Q: What does r²SCAN give for SrMg2Sb2 [No. 139] (on the lattice of SrMg2Bi2)?
A: The computed E_g^dir is 1.284 eV.

Task: estimate the GGA-PBEsol result for Cd2Sn2P3Sb [No. 5] (+4.5% biaxial strain in the (010) plane) (remark: without LO-TO splitting).
Answer: maximum zone-center phonon frequency (no LO-TO splitting) 300 cm^-1

Q: What does PET-MAD-S 1.6 (machine-learned potential) give for AgSn2Bi3 [No. 9]?
A: The average volume per atom is 37.6 Å³/atom.

Task: estimate the PBEsol+DMFT result for Fe3GaSi2 [No. 191] (-0.8% biaxial strain in the (0001) plane).
Answer: largest long-lived d-shell local moment in the paramagnetic state 1.041 μ_B, instantaneous d-shell moment (maximum over sites) 1.918 μ_B and quasiparticle mass enhancement 2.669

Q: What does GGA-PBEsol give for BaSiF6 (barium hexafluorosilicate) [No. 166] (+3% uniaxial strain along [0001])?
A: The strain-induced change in total energy is 3.650 meV per atom and the uniaxial stress (tension positive) is 2.813 GPa.

Task: estimate the MACE-MPA-0 (machine-learned potential) result for Nb2Se5 [C2/c].
Answer: E_f -0.53 eV per atom

Q: What does AM05 give for KLiNb2O6 [No. 146] (remark: doubtful: the cell and its end members may not have kept one structure)?
A: The enthalpy of mixing ΔH_mix from the R3c end members LiNbO3 and KNbO3 is 44.51 meV per atom.

Task: estimate the r²SCAN result for Fe5MoGe2 [No. 115].
Answer: magnetic moment per atom 1.64 Bohr magnetons per atom

Task: estimate the PET-OMAD-S (machine-learned potential) result for ZnIr2S4 [No. 227].
Answer: bulk elastic modulus 113 GPa

Q: What does PET-OMAD-S (machine-learned potential) give for Zr4AlGa [No. 97]?
A: The average volume per atom is 20.0 Å³/atom.

Q: What does rSCAN give for CdBi4Sb4Se [R3m] (on the lattice of CdIn4Sb4Se)?
A: The DOS within ~0.2 eV of E_F is 0.509 states/eV per atom.

Task: estimate the WC result for Rb3AlH6 [No. 225].
Answer: E_f -0.22 eV per atom